## a single Mo adatom at a B step (with a triangular microfacet) of Ir(111)
PBEsol results
remark: the same calculation in r2SCAN+rVV10 missed its lab check on barriers; the adatom is metastable, as it's lower once it enters or rearranges the surface
barrier for descending the step by a hop, from its upper edge: 0.663 eV
Ehrlich-Schwoebel barrier by a hop (descent saddle less terrace saddle): 0.219 eV